cubic Sc2InS4(100) surface (space group Fd-3m) / DFT-r2SCAN / surface energy: 0.41 J/m²
chalcopyrite ZnGeSb2(100) surface / DFT-r2SCAN / surface energy: 0.63 J/m²
trigonal CaNiCo2O6(11-22) surface (space group P-31m), without spin polarization / r2SCAN+rVV10 / surface energy: 1.45 J/m²
CaMgSi (space group Pnma), (101) surface / DFT-r2SCAN / surface energy: 0.91 J/m²
rhombohedral MgZr(BO3)2(10-14) surface (space group R-3) / DFT-r2SCAN / surface energy: 1.04 J/m²
AgGe2AsP2 (space group Cmc21), (110) surface / r2SCAN+rVV10 / surface energy: 0.60 J/m²
BaPdS2 (space group Cmcm), (130) surface / r2SCAN+rVV10 / surface energy: 0.70 J/m²
tetragonal ordered BeTe0.5Se0.5(102) surface (space group I-42d) / DFT-r2SCAN / surface energy: 0.47 J/m²
rutile chromium(IV) oxide(201) surface (space group P4_2/mnm) / DFT-r2SCAN / surface energy: 1.16 J/m²
BiSn4PTe4 (space group R3m), (10-14) surface / DFT-r2SCAN / surface energy: 0.29 J/m²
orthorhombic ZrSnO4(010) surface (space group Cmmm) / DFT-r2SCAN / surface energy: 1.15 J/m²
monoclinic CaCo2O4(10-2) surface (space group P2/m), without spin polarization / r2SCAN+rVV10 / surface energy: 1.88 J/m²